r²SCAN molecular dynamics gives one impact of a neutral 50 eV Ar atom on β-Si₃N₄(0001), bare and reconstructed (incident along the normal, on a line that passes 0.67 Å from N 0.5 Å below the top and 1.64 Å from Si 0.9 Å below the top, slab at 0 K, depths below the host's highest atom, negative above it) (remark: one trajectory, not a mean) a projectile nearest-neighbour distance after 0.8 fs of 3.35 angstrom, a projectile nearest-neighbour distance after 5 fs of 2.72 angstrom, a projectile nearest-neighbour distance after 9.2 fs of 2.11 angstrom, a projectile nearest-neighbour distance after 13.6 fs of 1.62 angstrom, a projectile nearest-neighbour distance after 18.7 fs of 1.45 angstrom and a projectile nearest-neighbour distance after 24.7 fs of 1.65 angstrom. r²SCAN molecular dynamics gives one impact of a neutral 25 eV Ar atom on (101)-oriented α-cristobalite SiO₂ with surface chlorine at an areal density of 4.9 × 10¹⁴ cm⁻² (incident along the normal, on a line that passes 1.52 Å from Cl 1.5 Å above the top and 1.48 Å from Si 0.5 Å below the top, slab at 0 K, depths below the host's highest atom, negative above it) (remark: one trajectory, not a mean) a projectile nearest-neighbour distance after 1.2 fs of 3.70 angstrom, a projectile nearest-neighbour distance after 7.1 fs of 3.12 angstrom, a projectile nearest-neighbour distance after 13 fs of 2.58 angstrom, a projectile nearest-neighbour distance after 19 fs of 2.14 angstrom, a projectile nearest-neighbour distance after 25.3 fs of 1.95 angstrom and a projectile nearest-neighbour distance after 26.7 fs of 1.96 angstrom. r²SCAN molecular dynamics gives one impact of a neutral 50 eV Ar atom on Si(100)-(2×1) surface with all dimers doubly occupied by H (one per dimer atom) (incident at 75° from the normal, on a line that passes 1.61 Å from H 1.4 Å above the top and 0.75 Å from H 1.4 Å above the top, slab at 0 K, depths below the host's highest atom, negative above it) (remark: one trajectory, not a mean) a projectile nearest-neighbour distance after 0.8 fs of 3.03 angstrom, a projectile nearest-neighbour distance after 5 fs of 2.83 angstrom, a projectile nearest-neighbour distance after 9.2 fs of 2.77 angstrom, a projectile nearest-neighbour distance after 13.4 fs of 2.85 angstrom, a projectile nearest-neighbour distance after 17.6 fs of 3.06 angstrom and a projectile nearest-neighbour distance after 21.7 fs of 3.40 angstrom. r²SCAN molecular dynamics predicts that one impact of a neutral 25 eV Ar atom on W(110) loaded with 14.2 F per nm², starting from the bare surface (incident along the normal, aimed at a point 0.1 Å from the middle of the widest gap between the top atoms, on a line that passes 1.92 Å from F 1.6 Å above the top and 1.74 Å from F 1.2 Å above the top, slab at 0 K, depths below the host's highest atom, negative above it) (remark: one trajectory, not a mean) has a projectile nearest-neighbour distance after 1.2 fs of 3.25 angstrom, a projectile nearest-neighbour distance after 7.1 fs of 2.75 angstrom, a projectile nearest-neighbour distance after 13 fs of 2.34 angstrom, a projectile nearest-neighbour distance after 19 fs of 2.05 angstrom, a projectile nearest-neighbour distance after 26.8 fs of 1.92 angstrom and a projectile nearest-neighbour distance after 32.8 fs of 1.66 angstrom. r²SCAN molecular dynamics predicts that one impact of a neutral 15 eV Ar atom on bare amorphous Al₂O₃ (incident along the normal, on a line that passes 0.79 Å from O 0.6 Å below the top and 0.88 Å from Al 1.2 Å below the top, slab at 0 K, depths below the host's highest atom, negative above it) (remark: one trajectory, not a mean; a learned potential made the glass) has a projectile nearest-neighbour distance after 70.8 fs of 2.90 angstrom, a projectile nearest-neighbour distance after 93.1 fs of 3.34 angstrom and a projectile nearest-neighbour distance after 117.1 fs of 3.71 angstrom. r²SCAN molecular dynamics predicts that one impact of a neutral 25 eV Kr atom on Mo(110)(2×1)-O at half-monolayer coverage, threefold-hollow sites (incident along the normal, aimed at a point 0.1 Å from the highest Mo atom, on a line that passes 1.77 Å from O 1.1 Å above the top and 1.78 Å from O 1.1 Å above the top, slab at 0 K, depths below the host's highest atom, negative above it) (remark: one trajectory, not a mean) has a projectile nearest-neighbour distance after 63.2 fs of 2.64 angstrom, a projectile nearest-neighbour distance after 87.2 fs of 2.65 angstrom, a projectile nearest-neighbour distance after 111.2 fs of 2.85 angstrom, a projectile nearest-neighbour distance after 135.2 fs of 2.76 angstrom, a projectile nearest-neighbour distance after 183.2 fs of 3.21 angstrom and a projectile nearest-neighbour distance after 207.2 fs of 3.61 angstrom. r²SCAN molecular dynamics gives one impact of a neutral 50 eV Ar atom on pristine (100) facet of TiN (incident along the normal, on a line that passes 0.63 Å from N at the top and 1.49 Å from Ti 0.2 Å below the top, slab at 0 K, depths below the host's highest atom, negative above it) (remark: one trajectory, not a mean) a projectile nearest-neighbour distance after 0.8 fs of 3.87 angstrom, a projectile nearest-neighbour distance after 5 fs of 3.23 angstrom, a projectile nearest-neighbour distance after 9.2 fs of 2.60 angstrom, a projectile nearest-neighbour distance after 13.4 fs of 2.00 angstrom, a projectile nearest-neighbour distance after 17.9 fs of 1.54 angstrom and a projectile nearest-neighbour distance after 23.3 fs of 1.44 angstrom. r²SCAN molecular dynamics gives one impact of a neutral 50 eV Ar atom on clean (100) surface of aluminum (incident along the normal, aimed at a point 0.1 Å from the highest Al atom, on a line that passes 0.10 Å from Al at the top and 1.90 Å from Al 2.1 Å below the top, slab at 0 K, depths below the host's highest atom, negative above it) (remark: one trajectory, not a mean) a projectile nearest-neighbour distance after 31.5 fs of 2.77 angstrom, a projectile nearest-neighbour distance after 61 fs of 2.82 angstrom, a projectile nearest-neighbour distance after 146.3 fs of 3.15 angstrom, a projectile nearest-neighbour distance after 196.9 fs of 3.14 angstrom, a projectile nearest-neighbour distance after 215.8 fs of 3.36 angstrom and a projectile nearest-neighbour distance after 253.5 fs of 4.11 angstrom. r²SCAN molecular dynamics gives one impact of a neutral 25 eV He atom on pristine monoclinic HfO₂(1̄11) (incident along the normal, on a line that passes 0.80 Å from O 1.2 Å below the top and 1.59 Å from Hf 1.2 Å below the top, slab at 0 K, depths below the host's highest atom, negative above it) (remark: one trajectory, not a mean) a projectile nearest-neighbour distance after 0.4 fs of 3.09 angstrom, a projectile nearest-neighbour distance after 2.2 fs of 2.70 angstrom, a projectile nearest-neighbour distance after 4.1 fs of 2.10 angstrom, a projectile nearest-neighbour distance after 6 fs of 1.52 angstrom, a projectile nearest-neighbour distance after 8.1 fs of 1.11 angstrom and a projectile nearest-neighbour distance after 10.7 fs of 1.27 angstrom. r²SCAN molecular dynamics gives one impact of a neutral 5 eV H atom on clean Si₀.₅Ge₀.₅(100) p(2x2) slab with tilted dimers (incident along the normal, on a line that passes 0.80 Å from Ge at the top and 1.81 Å from Ge 1.5 Å below the top, slab at 0 K, depths below the host's highest atom, negative above it) (remark: one trajectory, not a mean) a projectile nearest-neighbour distance after 10.4 fs of 1.70 angstrom, a projectile nearest-neighbour distance after 12.3 fs of 2.31 angstrom, a projectile nearest-neighbour distance after 18.4 fs of 2.09 angstrom, a projectile nearest-neighbour distance after 23.8 fs of 1.41 angstrom, a projectile nearest-neighbour distance after 31.4 fs of 1.84 angstrom and a projectile nearest-neighbour distance after 37.5 fs of 3.36 angstrom. r²SCAN molecular dynamics predicts that one impact of a neutral 35 eV Ar atom on monolayer WSe₂ (incident along the normal, on a line that passes 0.51 Å from Se at the top and 1.48 Å from W 1.7 Å below the top, slab at 0 K, depths below the host's highest atom, negative above it) (remark: one trajectory, not a mean) has a projectile nearest-neighbour distance after 45.1 fs of 2.16 angstrom, a projectile nearest-neighbour distance after 55.9 fs of 2.39 angstrom, a projectile nearest-neighbour distance after 66.1 fs of 2.89 angstrom, a projectile nearest-neighbour distance after 75.8 fs of 3.42 angstrom and a projectile nearest-neighbour distance after 85.5 fs of 3.94 angstrom.